Formula	Symmetry	Theory	Density of states N(E) averaged over approximately EF ± 0.2 eV [states/eV per atom]	Average Fermi velocity [10⁵ m/s]
Au2CuIn	I4/mmm	rSCAN	0.264	13.94